First-principles data

## Ti(NH)F4* → Ti(HF)NF3* on N/Ti-terminated TiN(100)
r2SCAN+rVV10//rev-vdW-DF2 results
remark: this method puts whole depositions too far uphill
reaction energy relative to isolated adsorbed species, without coadsorbate interactions: 1.71 eV